wet-etch reaction in which HF in water breaks the Si-Si bond of silicon modeled as a Si(OH)₃-SiH₂SiH₃ cluster, associative pathway, 3 additional explicit waters, etchant concentration 1 mol/L | ωB97M-V/SMD//B3LYP-D4 (remark: this method missed its lab check) | Gibbs free energy of the product complex relative to the separated reactants at 25 °C -110.2 kJ/mol
monoclinic HfO2 (P21/c), Sr on Hf's site next to Ta on Hf's site, charge 0, spin 1/2, about C1 symmetry, nucleus: Hf with 7 O at 2.03 to 2.27 Å, 3.89 Å from the atom with the most spin | DD-PBE0 on HSE06 geometries | Voronoi atomic spin population ρ 0.006 electrons
gaseous SeCl(OSiMe3)⁻, doublet, anion of: chloro(trimethylsiloxo)selenium | ωB97X-D3(BJ) | internuclear separation R(Se–Cl) 2.555 Å | internuclear separation R(Se–O) 1.912 Å | ∠Cl–Se–O 159 deg
w-AlN, defect pair of a substitutional Zr impurity at the Al site and a substitutional Hf impurity at the Al site, q = +1, S = 1/2, approximately C1 symmetry | DFT-HSE06 | integrated spin density summed over all Al sites 0.13 electrons | integrated spin density summed over all Hf sites 0.26 electrons | integrated spin density summed over all N sites 0.29 electrons | integrated spin density summed over all Zr sites 0.32 electrons
transition state for diffusion of F into the Si-terminated hexagonal MoSi2(10-11) surface, weakest-bound atom of a 9.8 atoms/nm² F adlayer (7 per supercell), between its preferred adsorption site and its preferred subsurface site in the top 2.15 Å, others still adsorbed | rev-vdW-DF2 (remark: a whole plane shifted sideways, so it may depend on the slab's size; the saddle leads to a state with another adatom moved) | lower of the two F vibrational frequencies perpendicular to the path (host atoms fixed) 262 1/cm | F vib. freq. (fixed host, higher of 2 modes ⊥ to path) 343 1/cm
AlRu (Pm3̄m), substitutional Nb impurity at the Al site, rich limits from the elemental reference phases or the onset of spontaneous vacancy formation, neglecting secondary compound phases | optB86b-vdW on r²SCAN geometries (remark: not checked against measurements) | solution energy of Nb under Ru-rich conditions, relative to bulk Nb -1.40 eV | solution energy of Nb under Al-rich conditions, relative to bulk Nb -0.14 eV
amorphous In-Ga oxide (In:Ga = 1:2), O atom (bonded to 1 In and 2 Ga; 3.99 Å from the defect) at interstitial H (charge -1; as a hydroxyl; nearest metals Ga at 2.5 Å, In at 2.7 Å, Ga at 3.1 Å, In at 3.2 Å and Ga at 3.2 Å) | DFT-r2SCAN (remark: not checked against measurements; a learned potential made the glass; the structure isn't a minimum in HSE06; metals trap two of the electrons, and in HSE06 such forms are almost never as stable as charge +1; includes a lasting rearrangement of the glass; without the cell's charged background, about 0.2 eV higher per unit of positive charge; with the core hole its sign may differ) | O 1s binding energy shift in the initial-state approximation, relative to the O mean in the pristine film 0.20 eV | initial-state O 1s core-level shift (CLS) from the same atom's binding energy in the pristine structure -0.09 eV
bare hexagonal La2O3(0001), reaction La* + SiF4(g) → [1 Si in La's place, with 1 F adsorbed]* + LaF3(g) at a top La atom (originally bonded to 6 O), 1.20 nm² cell | rev-vdW-DF2//r²SCAN+rVV10 (remark: not checked against measurements) | energy change of the conversion reaction 0.60 eV